Calculated properties

## AlLaCaO4 (I4mm, no. 107), at a temperature of 300 K
DFT (r2SCAN) results
κ_L ∥ a (within one 100 nm grain): 5.8 W/(m K)
intragrain lattice thermal conductivity along b for a grain size of 100 nm: 5.8 W/(m K)
lattice thermal conductivity along the c axis within a single 100 nm grain: 3.0 W/(m K)

## Ni3Cs4F10 (Cmce, no. 64), at a temperature of 300 K
r2SCAN+U results
κ_L ∥ a (within one 100 nm grain): 1.0 W/(m K)
intragrain lattice thermal conductivity along b for a grain size of 100 nm: 0.59 W/(m K)
lattice thermal conductivity along the c axis within a single 100 nm grain: 0.99 W/(m K)

## PtSr2SbO6 (C2/m, no. 12), at a temperature of 300 K
DFT (r2SCAN) results
κ_L ∥ a (within one 100 nm grain): 2.6 W/(m K)
intragrain lattice thermal conductivity along b for a grain size of 100 nm: 4.0 W/(m K)
lattice thermal conductivity along the c axis within a single 100 nm grain: 4.3 W/(m K)

## ZrSrGeO5 (C2/c, no. 15), at a temperature of 300 K
DFT (r2SCAN) results
κ_L ∥ a (within one 100 nm grain): 2.0 W/(m K)
intragrain lattice thermal conductivity along b for a grain size of 100 nm: 1.7 W/(m K)
lattice thermal conductivity along the c axis within a single 100 nm grain: 2.0 W/(m K)

## RuMgCa2O6 (P21/c, no. 14), at a temperature of 300 K
DFT (r2SCAN) results
κ_L ∥ a (within one 100 nm grain): 3.7 W/(m K)
intragrain lattice thermal conductivity along b for a grain size of 100 nm: 3.7 W/(m K)
lattice thermal conductivity along the c axis within a single 100 nm grain: 4.2 W/(m K)

## Cr2CuSrO8 (P-1, no. 2), at a temperature of 300 K
DFT (r2SCAN) results
κ_L ∥ a (within one 100 nm grain): 1.1 W/(m K)
intragrain lattice thermal conductivity along b for a grain size of 100 nm: 1.7 W/(m K)
lattice thermal conductivity along the c axis within a single 100 nm grain: 1.0 W/(m K)

## SrLaAlO4 (strontium lanthanum aluminate) (I4mm, no. 107), at a temperature of 600 K
DFT (r2SCAN) results
κ_L ∥ a (within one 100 nm grain): 4.0 W/(m K)
intragrain lattice thermal conductivity along b for a grain size of 100 nm: 4.0 W/(m K)
lattice thermal conductivity along the c axis within a single 100 nm grain: 2.8 W/(m K)

## low-temperature TiNaSi2O6 pyroxene, at a temperature of 600 K
r2SCAN+U results
κ_L ∥ a (within one 100 nm grain): 4.3 W/(m K)
intragrain lattice thermal conductivity along b for a grain size of 100 nm: 2.4 W/(m K)
lattice thermal conductivity along the c axis within a single 100 nm grain: 2.4 W/(m K)

## Cu2SrBaO4 (Amm2, no. 38), at a temperature of 600 K
DFT (r2SCAN) results
κ_L ∥ a (within one 100 nm grain): 2.3 W/(m K)
intragrain lattice thermal conductivity along b for a grain size of 100 nm: 1.2 W/(m K)
lattice thermal conductivity along the c axis within a single 100 nm grain: 1.4 W/(m K)

## URbO3Cl (P21/m, no. 11), at a temperature of 300 K
DFT (r2SCAN) results
κ_L ∥ a (within one 100 nm grain): 0.54 W/(m K)
intragrain lattice thermal conductivity along b for a grain size of 100 nm: 2.0 W/(m K)
lattice thermal conductivity along the c axis within a single 100 nm grain: 0.33 W/(m K)

## PdK2H4 (I4/mmm, no. 139), at a temperature of 300 K
DFT (r2SCAN) results
κ_L ∥ a (within one 100 nm grain): 2.5 W/(m K)
intragrain lattice thermal conductivity along b for a grain size of 100 nm: 2.5 W/(m K)
lattice thermal conductivity along the c axis within a single 100 nm grain: 2.2 W/(m K)

## Cd2HgMgSe4 (I-42m, no. 121), at a temperature of 300 K
r2SCAN+rVV10 results
κ_L ∥ a (within one 100 nm grain): 0.95 W/(m K)
intragrain lattice thermal conductivity along b for a grain size of 100 nm: 0.95 W/(m K)
lattice thermal conductivity along the c axis within a single 100 nm grain: 0.77 W/(m K)